Calculated properties

Q: What does r²SCAN give for Cd16RuSi15N32 (P1)?
A: The density is 5.99 g/cm³, the energy above competing phases is 67 meV/atom and the cohesive energy is 4.49 eV/atom.

Task: estimate the r2SCAN+rVV10 result for Bi<sub>2</sub>Cs<sub>2</sub>Pd (Cmcm, #63).
Answer: density 6.58 g/cm³, energy above competing phases -38 meV/atom and cohesive energy 2.73 eV/atom

Task: estimate the r2SCAN+rVV10 result for rhombohedral diantimony triselenide.
Answer: density 5.87 g/cm³, energy above competing phases 17 meV/atom and cohesive energy 3.01 eV/atom
When Sb2Se3 (Pnma) is measured, the cohesive energy is 2.82 eV per atom (heats of formation). When Sb2Se3 (orthorhombic, Pnma) is measured, the density is 5.8 g/cm³.

Task: estimate the r2SCAN+rVV10 result for hcp elemental thallium.
Answer: density 11.69 g/cm³, energy above competing phases -1 meV/atom, cohesive energy 2.35 eV/atom and states at Fermi level 0.39 per eV per atom
Measurements on Tl (P63/mmc) find a density of 11.8 g/cm³ (298 K) and a cohesive energy of 1.89 eV per atom (0 K).

Q: What does r²SCAN give for O<sub>48</sub>RuSi<sub>15</sub>Zn<sub>16</sub> (P1, #1)?
A: The density is 4.39 g/cm³.

Task: estimate the r²SCAN result for Li<sub>2</sub>Se<sub>2</sub>Sr (P-3m1, #164).
Answer: density 3.71 g/cm³, energy above competing phases 12 meV/atom and cohesive energy 3.80 eV/atom

Task: estimate the r²SCAN result for Ba<sub>8</sub>F<sub>40</sub>LaRh<sub>7</sub> (P-1, #2).
Answer: density 5.10 g/cm³, energy above competing phases 101 meV/atom and cohesive energy 4.66 eV/atom

Task: estimate the r²SCAN result for Ga<sub>4</sub>GeSb<sub>2</sub>Te (I-4, #82).
Answer: density 5.42 g/cm³, energy above competing phases 5 meV/atom and cohesive energy 3.06 eV/atom

Q: What does r2SCANh give for Cu<sub>18</sub>O<sub>36</sub>SbSc<sub>17</sub> (P-3m1, #164)?
A: The density is 4.68 g/cm³ and the energy above competing phases is 32 meV/atom.

Task: estimate the r2SCAN+rVV10 result for Te<sub>2</sub>Zr<sub>3</sub> (I4/mmm, #139).
Answer: density 6.86 g/cm³, cohesive energy 5.44 eV/atom and states at Fermi level 0.369 per eV per atom

Q: What does r²SCAN give for La<sub>2</sub>NiO<sub>6</sub>Sn (P2<sub>1</sub>/c, #14)?
A: The density is 7.09 g/cm³, the energy above competing phases is 6 meV/atom and the cohesive energy is 5.96 eV/atom.

Q: What does r²SCAN give for Os<sub>2</sub>Sc<sub>3</sub>Tl (P4/mmm, #123)?
A: The density is 10.74 g/cm³, the energy above competing phases is 6 meV/atom, the cohesive energy is 5.53 eV/atom and the states at Fermi level is 0.42 per eV per atom.

Task: estimate the r²SCAN result for mercury(I) tungstate (C2/c, #15).
Answer: density 9.39 g/cm³, energy above competing phases -29 meV/atom and cohesive energy 4.39 eV/atom

Task: estimate the r2SCAN+rVV10 result for Ag<sub>2</sub>HgSSiTe<sub>3</sub> (Cm, #8).
Answer: density 6.26 g/cm³, energy above competing phases 66 meV/atom and cohesive energy 2.98 eV/atom

Q: What does r²SCAN give for K<sub>3</sub>O<sub>7</sub>Si<sub>2</sub>Y (P6<sub>3</sub>/mmc, #194)?
A: The density is 3.05 g/cm³, the energy above competing phases is -59 meV/atom and the cohesive energy is 5.70 eV/atom.

Q: What does r2SCAN+rVV10 give for In3AlO6 (R-3)?
A: The density is 6.62 g/cm³, the energy above competing phases is 23 meV/atom and the cohesive energy is 5.13 eV/atom.

Q: What does r²SCAN give for Hf3ZrO8 (P-1)?
A: The density is 9.03 g/cm³, the energy above competing phases is 1 meV/atom and the cohesive energy is 7.77 eV/atom.

Q: What does r²SCAN give for orthorhombic barium silicide?
A: The density is 3.63 g/cm³, the energy above competing phases is -30 meV/atom and the cohesive energy is 4.25 eV/atom.
When BaSi2 (Pnma) is measured, the density is 3.68 g/cm³ (orthorhombic BaSi2 type).

Q: What does r²SCAN give for FeO<sub>32</sub>Sc<sub>8</sub>V<sub>7</sub> (P1, #1)?
A: The density is 4.29 g/cm³, the energy above competing phases is 45 meV/atom and the cohesive energy is 6.34 eV/atom.

Task: estimate the r²SCAN result for BiNd<sub>3</sub>O<sub>6</sub> (Ia-3, #206).
Answer: density 7.11 g/cm³

Task: estimate the r²SCAN result for Cd<sub>2</sub>Dy (P6/mmm, #191).
Answer: density 8.93 g/cm³, energy above competing phases -30 meV/atom and states at Fermi level 0.65 per eV per atom

Q: What does r²SCAN give for Cu2GaS3 (Cc)?
A: The density is 4.46 g/cm³, the energy above competing phases is -4 meV/atom, the cohesive energy is 3.83 eV/atom and the states at Fermi level is 0.50 per eV per atom.

Task: estimate the r2SCAN+rVV10 result for BeS<sub>5</sub>Zn<sub>4</sub> (I-4, #82).
Answer: density 3.93 g/cm³, energy above competing phases 8 meV/atom and cohesive energy 3.62 eV/atom

Q: What does r²SCAN give for FeCoSi (Pnma)?
A: The density is 7.17 g/cm³, the energy above competing phases is 130 meV/atom, the cohesive energy is 4.94 eV/atom and the states at Fermi level is 0.63 per eV per atom.